DFT-PBEsol run on Sc₄ZrN₄ (#87), wavelength: 555, thickness: 200 finished: minimum plasma frequency over polarization directions = 2.71 eV, intermediate principal plasma energy normalized to the largest = 1, reflectivity R(λ = 555 nm) = 22 %, −ε_1/ε_2 at 555 nm = 0.00, L* = 58, CIELAB a* = 20
DFT-r2SCAN run on SrLa₂WO₇ (#14) finished: G-modulus = 53 GPa, Young's modulus = 137 GPa
DFT-r2SCAN run on Ti3Ge2 (P4/mbm) finished: volume = 16.0 Å^3/atom
revTPSS run on SrIr₂Si₂ (#139) finished: enthalpy of formation = -0.86 eV/atom
DFT-HSE06 run on InSiO3 (P-31m) finished: highest principal lattice thermal conductivity at 300 K from the Peierls–Boltzmann equation with the HSE06 hybrid functional = 30.08 W m-1 K-1
r²SCAN+rVV10 run on ZrCoP (#62) finished: calculated band gap E_g = 0.00 eV
DFT-HSE06 run on CaCu₂O₄ (#88) finished: volume = 10.9 Å^3/atom
r²SCAN+rVV10 run on SnSbTe₃ (#160) finished: density = 6.45 g/cm³, energy above the convex hull of competing phases = 10 meV per atom, E_coh per atom = 2.93 eV/atom, N(E_F) = 0.52 per eV per atom
DFT-r2SCAN run on Zr₃SiO₈ (#215) finished: volume = 10.6 Å^3/atom
r²SCAN+rVV10 run on Pd₂SbTe (#187) finished: volume = 21.0 Å^3/atom
DFT-r2SCAN run on CaPo (Fm-3m) finished: lattice thermal conductivity along the most conductive direction at 300 K (BTE, r2SCAN) = 8.04 W m-1 K-1, fraction of bulk lattice thermal conductivity retained at a grain size of 50 nm at 300 K (r2SCAN) = 41.9 %
DFT-HSE06 run on BaCuScS₃ (#63) finished: HSE06 maximum zone-center phonon frequency without the non-analytical term correction = 317 1/cm, Raman scattering efficiency of the strongest peak in the 150–450 cm⁻¹ range (HSE06) = 65.0 10⁻⁹ per cm and steradian, HSE06 Raman efficiency summed over all non-longitudinal modes between 150 and 450 cm⁻¹ = 232.7 10⁻⁹ per cm and steradian, area of the most intense Raman band in the 150–450 cm⁻¹ range as a percentage of the full-spectrum area (HSE06) = 11 %
DFT-r2SCAN run on PdSnAs (#14) finished: volume = 20.5 Å^3/atom
DFT-r2SCAN run on wurtzite-stannite Cu₂MgSiSe₄ finished: optical dielectric constant = 7.04, min ω_opt(Γ) = 45 1/cm, maximum zone-center phonon frequency with LO-TO splitting = 433 1/cm, Pekar factor 1/ε_∞ − 1/ε_0 = 0.0307
r²SCAN, from the optical spectrum run on Sm₂Mo₂C₃ (#12) finished: free-carrier plasma frequency ω_p = 2.56 eV
DFT-r2SCAN run on BeSnP2 (I-42d), temperature: 300, carriers: holes, doping: 19 finished: effective PO phonon energy ħω_PO = 39 meV, AMSET input longitudinal modulus = 153 GPa
DFT-r2SCAN run on BaPtIn₂ (#63) finished: bulk modulus = 51 GPa
DFT-HSE06 run on Y9Ga5S21 (R3) finished: calculated band-gap energy (incl. SOC) = 2.59 eV, density = 4.10 g/cm³, energy above the convex hull of competing phases = 34 meV per atom
DFT-r2SCAN run on K2NiF4-type Rb₂MgF₄ (#139) finished: net magnetic moment μ = 0.00 μ_B/atom
DFT-r2SCAN run on orthorhombic NiGe (Pnma), (001) surface, no spin finished: surface energy γ = 1.46 J/m2
DFT-HSE06 run on rubidium tungstate (Rb₂WO₄) (#12) finished: optical dielectric constant = 2.44, min ω_opt(Γ) = 31 1/cm, maximum zone-center phonon frequency with LO-TO splitting = 958 1/cm
r²SCAN, from the elastic constants run on La3BiO6 (Cmcm) finished: polycrystalline longitudinal sound velocity = 4.27 km/s, polycrystalline transverse sound velocity = 2.35 km/s, θ_D from the elastic constants C_ij = 288 K
an independent-particle absorption spectrum (r²SCAN, shifted to HSE06's gap) run on sodium hexatitanate (Na₂Ti₆O₁₃) (#12), gap: HSE06, wavelength: 589, thickness: 500 finished: calculated offset of the absorption edge above E_g = 0.00 eV, index of refraction n for 589 nm light = 2.17, birefringence value (Δn) at λ = 589 nm = 0.119
DFT-r2SCAN run on Y6As5 (C2/m), (131) surface finished: work function = 3.37 eV